First-principles data

RbLiCuAs (P21/m), +3% biaxial strain in the (001) plane; TASK (remark: doubtful); hole conductivity effective mass (directional harmonic mean) 0.553 m_e
C9H14Br6N2O4 (No. 4), on the lattice of C9H14Cl6N2O4; r²SCAN+D3(BJ) (remark: doubtful); hole conductivity effective mass (directional harmonic mean) 6.377 m_e
PdRbCsH4 (No. 119); r2SCAN (remark: doubtful); hole conductivity effective mass (directional harmonic mean) 6.907 m_e
CaNaSb (No. 216); HSE06 (remark: doubtful); hole conductivity effective mass (directional harmonic mean) 1.512 m_e
CsHgN3O6 (R3), -1.5% biaxial strain in the (0001) plane; TASK (remark: doubtful); hole conductivity effective mass (directional harmonic mean) 1.327 m_e
alpha-GeSe (Pnma); TM; hole conductivity effective mass (directional harmonic mean) 1.260 m_e
Mg3ZnS4 (P-43m); GLLB-SC; hole conductivity effective mass (directional harmonic mean) 0.707 m_e
HfSiO4 (I41/amd), +1% uniaxial strain along [001], other dimensions held; r2SCAN (remark: doubtful: two programs disagree under PBEsol); hole conductivity effective mass (directional harmonic mean) 2.212 m_e
Cd3Mg2S3Se2 (No. 44); r2SCAN; hole conductivity effective mass (directional harmonic mean) 0.541 m_e
BiLiBa (No. 194); PBEsol; hole conductivity effective mass (directional harmonic mean) 0.106 m_e
PbZnTe2 (R3m), -2% biaxial strain in the (0001) plane; LDA; hole conductivity effective mass (directional harmonic mean) 0.269 m_e; E_strain 4.904 meV/atom; mean biaxial stress (tension positive) -1.242 GPa
Zn2HgBe2Se5 (No. 160), +1.5% uniaxial strain along [11-20], other dimensions held; PBEsol; hole conductivity effective mass (directional harmonic mean) 0.346 m_e; E_strain 1.378 meV/atom; longitudinal stress in uniaxial tension (+) or compression (−) 1.466 GPa